First-principles data

When a C–H defect pair (C_N–H_i) in β-Si3N4 [P63/m] (ground-state structure at each charge state q) is calculated with HSE06 (remark: the pair may not be bound; not checked against measurements), the transition level (0/2-) above Ev is 4.60 eV, the ∂(ε(0/-2) − E_VBM)/∂P is 11 meV/GPa and the linear pressure coefficient of E_CBM − ε(0/-2) is 2 meV/GPa.

We ran HSE06 on a F–F defect pair (F_O–F_O) in α-Al2O3 (ground-state structure at each charge state q) (remark: not checked against measurements) and found that its transition level (0/2-) above Ev is 7.74 eV, its ∂(ε(0/-2) − E_VBM)/∂P is 14 meV/GPa and its linear pressure coefficient of E_CBM − ε(0/-2) is 38 meV/GPa.

We ran r²SCAN on N on O's site in amorphous In-Ga oxide (In:Ga = 1:2) (at an O site originally bonded to Ga at 1.83 Å, In at 2.06 Å, In at 2.15 Å) (remark: a learned potential made the glass; not checked against measurements, and a related check on crystals missed; one site in one model) and found that its transition level (+/-) above Ev is 1.10 eV.

When W on the Ga site (W_Ga) in monoclinic Ga2O3 (4i Wyckoff site, 6 O neighbours, mean distance 2.00 Å) is calculated with r²SCAN with HSE06 band edges (remark: spin-orbit coupling matters here, and is left out; less sure for a partly filled d or f shell; the host's gap may be too narrow), the double donor level (2+/+) above Ev is 3.00 eV, the double donor level (2+/+) below Ec is 1.20 eV, the donor level (+/0) above Ev is 4.00 eV and the donor level (+/0) below Ec is 0.20 eV.

We ran r²SCAN+rVV10 + spin-orbit coupling on free-standing single layer of 1T-HfSe2 with one adsorbed fluorine atom (remark: a shallow level, mostly set by the cell's size; depends on the cell's size; such values missed their lab check) and found that its acceptor level (0/-) above Ev is 0.18 eV, its acceptor level (0/-) below Ec is 0.61 eV and its CTL (0/-1) w.r.t. vacuum is -5.54 eV.

We ran r²SCAN+rVV10 on P-for-Se substitution in a freestanding 2H-phase WSe2 monolayer (remark: such values missed their lab check) and found that its acceptor level (0/-) above Ev is 0.47 eV, its acceptor level (0/-) below Ec is 1.24 eV and its CTL (0/-1) w.r.t. vacuum is -4.88 eV.

When an extra Mo atom in amorphous La2O3 (mean over cells' lowest sites) is calculated with r²SCAN+rVV10 on r²SCAN geometries (remark: not checked against measurements; a learned potential made the glass), the transition level (6+/5+) above Ev is 1.50 eV, the transition level (5+/4+) above Ev is 1.93 eV and the transition level (4+/3+) above Ev is 2.24 eV.

When Pd in an interstitial position (Pd_i) in rock salt MgO is calculated with HSE06 (remark: a lower state may be missing; less sure for a partly filled d or f shell; a charge may not be stable; the host's gap may be too narrow; this method missed its lab check), the triple donor level (3+/2+) above Ev is 0.22 eV and the triple donor level (3+/2+) below Ec is 6.32 eV.

We ran r²SCAN with HSE06 band edges + a polaron self-interaction correction on Sn on Se's site in zinc-blende ZnSe [F-43m] (remark: may be too deep; a charge may not be stable; the host's gap may be too narrow) and found that its double acceptor level (-/2-) above Ev is 2.33 eV and its double acceptor level (-/2-) below Ec is 0.09 eV.

We ran dielectric-dependent range-separated hybrid r²SCAN on H adatom on free-standing monolayer 2H-WS2 (remark: such values missed their lab check) and found that its acceptor level (0/-) above Ev is 2.39 eV, its acceptor level (0/-) below Ec is 0.54 eV and its CTL (0/-1) w.r.t. vacuum is -4.04 eV.

When Mn in an interstitial position (Mn_i) in zinc blende GeSi [F-43m] is calculated with HSE06 (remark: a lower state may be missing; less sure for a partly filled d or f shell; this method missed its lab check), the double donor level (2+/+) above Ev is 0.38 eV, the double donor level (2+/+) below Ec is 0.71 eV, the donor level (+/0) above Ev is 0.95 eV and the donor level (+/0) below Ec is 0.14 eV.

When a B–B defect pair (B_Si–B_Si) in zinc blende SiC (ground-state structure at each charge state q) is calculated with DD-r²SCAN (remark: the pair may not be bound; not checked against measurements), the double acceptor level (-/2-) above Ev is 1.40 eV, the ∂(ε(-1/-2) − E_VBM)/∂P is -10 meV/GPa and the linear pressure coefficient of E_CBM − ε(-1/-2) is 8 meV/GPa.

When Cd in an interstitial position (Cd_i) in c-Si (M_tot = 1 μ_B at q = +1, M_tot = 0 μ_B at q = 0, metastable state at q = +1) is calculated with r²SCAN (remark: one charge is never the lowest (negative U); one charge would lose its carrier to a band; this method missed its lab check), the donor level (+/0) above Ev is -0.13 eV and the donor level (+/0) below Ec is 0.91 eV.

When Ti on Hf's site next to interstitial N in monoclinic HfO2 [P21/c] (in its lowest form at each charge) is calculated with DD-r²SCAN (remark: not checked against measurements), the double donor level (2+/+) above Ev is 2.38 eV, the ∂(ε(+2/+1) − E_VBM)/∂P is -11 meV/GPa and the linear pressure coefficient of E_CBM − ε(+2/+1) is 19 meV/GPa.

When P on the Si site (P_Si) in hafnon (HfSiO4) (ground-state structure at each charge state q) is calculated with r²SCAN (remark: not checked against measurements), the transition level (+/-) above Ev is 4.87 eV, the ∂(ε(+1/-1) − E_VBM)/∂P is 21 meV/GPa and the linear pressure coefficient of E_CBM − ε(+1/-1) is 4 meV/GPa.

When a vacancy of W in free-standing monolayer WSSe (Janus 2H) is calculated with r²SCAN+rVV10 (remark: such values missed their lab check), the donor level (+/0) above Ev is -0.06 eV, the donor level (+/0) below Ec is 1.91 eV, the CTL (+1/0) w.r.t. vacuum is -5.73 eV, the acceptor level (0/-) above Ev is 1.05 eV, the acceptor level (0/-) below Ec is 0.80 eV and the CTL (0/-1) w.r.t. vacuum is -4.61 eV.

We ran r²SCAN+rVV10 on the vanadium substitutional V_Hf in free-standing ML 1T-HfS2 (remark: the carrier is lower when delocalised; one charge is never the lowest in HSE06 (negative U); such values missed their lab check) and found that its double donor level (2+/+) above Ev is -0.86 eV, its double donor level (2+/+) below Ec is 2.48 eV and its CTL (+2/+1) w.r.t. vacuum is -7.56 eV.

When an Ru atom dissolved interstitially in amorphous Nb2O5 (mean over the most stable site of each cell) is calculated with DD-PBE0 on r²SCAN geometries (remark: not checked against measurements; a learned potential made the glass; charge or spin leaves the guest in some cells; an electronic state is unsure), the double donor level (2+/+) above Ev is 3.47 eV and the donor level (+/0) above Ev is 3.57 eV.

When Ni in an interstitial position (Ni_i) in zinc blende GaAs (M_tot = 1 μ_B at q = +1, M_tot = 0 μ_B at q = 0, metastable state at q = 0) is calculated with DD-r²SCAN, the donor level (+/0) above Ev is 0.39 eV and the donor level (+/0) below Ec is 0.95 eV.

We ran r²SCAN+rVV10 on substrate-free 1L-GaSe with one adsorbed Ni atom (remark: the same atoms are lower as another defect; such values missed their lab check) and found that its donor level (+/0) above Ev is 0.65 eV, its donor level (+/0) below Ec is 1.94 eV, its CTL (+1/0) w.r.t. vacuum is -5.44 eV, its acceptor level (0/-) above Ev is 2.12 eV, its acceptor level (0/-) below Ec is 0.47 eV and its CTL (0/-1) w.r.t. vacuum is -3.96 eV.

When interstitial N in alpha-AlF3 [R-3c] is calculated with DD-RSH-CAM (remark: a lower state may be missing; the guest may have taken a host atom's site; the host's gap may be too wide; this method missed its lab check), the transition level (-/3-) above Ev is 12.10 eV and the transition level (-/3-) below Ec is 3.42 eV.

We ran r²SCAN+rVV10 on substrate-free 1L-GaS with one adsorbed H atom (remark: the same atoms are lower as another defect; such values missed their lab check) and found that its transition level (+/-) above Ev is 1.80 eV, its transition level (+/-) below Ec is 1.01 eV and its CTL (+1/-1) w.r.t. vacuum is -4.69 eV.

We ran r²SCAN on a S–vacancy defect pair (S_O–V_O) in α-quartz SiO2 [P3221] (M_tot = 1 μ_B at q = +1, M_tot = 0 μ_B at q = 0, metastable state at q = +1) (remark: one charge is never the lowest (negative U); this method missed its lab check) and found that its donor level (+/0) above Ev is 0.88 eV and its donor level (+/0) below Ec is 5.73 eV.

We ran HSE06 on Ru on the Ti site (Ru_Ti) in rutile (TiO2) (remark: less sure for a partly filled d or f shell; the host's gap is unsure) and found that its donor level (+/0) above Ev is 1.60 eV, its donor level (+/0) below Ec is 1.81 eV, its acceptor level (0/-) above Ev is 2.15 eV, its acceptor level (0/-) below Ec is 1.25 eV, its double acceptor level (-/2-) above Ev is 2.73 eV and its double acceptor level (-/2-) below Ec is 0.68 eV.

We ran HSE06 on Y on the Zr site (Y_Zr) in HfZrO4 [Cmmm] (remark: a lower state may be missing; the host's gap may be too narrow; not checked against measurements) and found that its transition level (+/-) above Ev is 0.33 eV and its transition level (+/-) below Ec is 4.99 eV.

We ran dielectric-dependent range-separated hybrid r²SCAN on substitutional Ni on the Pt site in freestanding 1T-PtS2 monolayer (remark: a charge is only barely stable; such values missed their lab check) and found that its donor level (+/0) above Ev is 0.07 eV, its donor level (+/0) below Ec is 3.09 eV and its CTL (+1/0) w.r.t. vacuum is -7.19 eV.

We ran HSEsol on a vacancy of Ga next to a vacancy of O in InGaZnO4 [P2/m] (with its cations ordered, in its lowest form at each charge) (remark: not checked against measurements) and found that its acceptor level (0/-) above Ev is 1.06 eV, its ∂(ε(0/-1) − E_VBM)/∂P is -2 meV/GPa and its linear pressure coefficient of E_CBM − ε(0/-1) is 25 meV/GPa.

When an Mo atom dissolved interstitially in amorphous In2O3 (mean over the most stable site of each cell) is calculated with HSE06 on r²SCAN geometries (remark: not checked against measurements; a learned potential made the glass; an electronic state is unsure; charge or spin leaves the guest in some cells; a charge between them is left out, as it didn't stay on the guest; inside a band), the transition level (6+/0) above Ev is 2.41 eV.

We ran DD-r²SCAN on a Si vacancy (V_Si) in sinoite (Si2N2O) (M_tot = 0 μ_B at q = -2, M_tot = 1 μ_B at q = -3, metastable state at q = -3) and found that its triple acceptor level (2-/3-) above Ev is 4.60 eV and its triple acceptor level (2-/3-) below Ec is 3.45 eV.

When Cl on an outer site of N in free-standing monolayer MoSi2N4 is calculated with r²SCAN+rVV10 (remark: an unsure charge correction; such values missed their lab check), the transition level (2+/0) above Ev is -0.46 eV, the transition level (2+/0) below Ec is 2.36 eV, the CTL (+2/0) w.r.t. vacuum is -5.93 eV, the double acceptor level (-/2-) above Ev is 2.39 eV, the double acceptor level (-/2-) below Ec is -0.48 eV and the CTL (-1/-2) w.r.t. vacuum is -3.09 eV.

When Cl on the O site (Cl_O) in hexagonal GeO2 is calculated with DD-RSH-CAM (remark: the host's gap may be too wide; this method missed its lab check), the transition level (+/-) above Ev is 6.69 eV and the transition level (+/-) below Ec is 1.97 eV.

When W on the Y site (W_Y) in cubic Y2O3 [Ia-3] (at the 8a Wyckoff position with 6 O nearest neighbours, average distance 2.28 Å) is calculated with r²SCAN with HSE06 band edges (remark: spin-orbit coupling matters here, and is left out; less sure for a partly filled d or f shell; the carriers may be the host's own; a charge may not be stable; the host's gap may be too narrow), the acceptor level (0/-) above Ev is 5.43 eV and the acceptor level (0/-) below Ec is 0.22 eV.